DFT results

According to r²SCAN, copper(I) aluminate (Cmcm, #63) has a calculated band gap of 2.26 eV.
According to WC, the (100) face of ordered Mg₀.₄Zn₀.₆Se (I-4m2, #119) (6.1 Å thick) has an ionization potential of 5.58 eV.